According to HSE06 on r²SCAN geometries, an O atom (bonded to 1 In, 1 Ga and 1 Zn at 1.86 to 2.15 Å) in a-InGaZnO₄ model prepared by cooling at 3 K/ps (defect-free, quenched sample 5) (remark: such values missed their lab check; a learned potential made the glass) has a C_Q (e²qQ/h) of ¹⁷O of 3.48 MHz.